DFT results

Q: What does r²SCAN give for Al2C (R-3m)?
A: The ΔH_f is 0.10 eV/atom.

Task: estimate the HSE06+D3 result for TcP (F-43m).
Answer: ΔH_f -0.42 eV/atom

Q: What does r²SCAN give for TiCo4BeGa2 (P4/mmm)?
A: The ΔH_f is -0.32 eV/atom.

Q: What does r²SCAN+U+rVV10 give for NiGaAlO4 (Imma)?
A: The ΔH_f is -2.37 eV/atom.

Task: estimate the PBE0 result for rhombohedral C3S.
Answer: ΔH_f -3.10 eV/atom
When it is measured, the formation enthalpy is -2929 kJ/mol (hatrurite, 298 K).

Task: estimate the r²SCAN result for Cu4CdSn (F-43m).
Answer: ΔH_f 0.02 eV/atom

Q: What does HSE give for Mg2ZnS3 (I-4m2)?
A: The ΔH_f is -1.36 eV/atom.

Q: What does GGA-PBEsol give for OsIr7Al8 (Pm-3m)?
A: The ΔH_f is -0.89 eV/atom.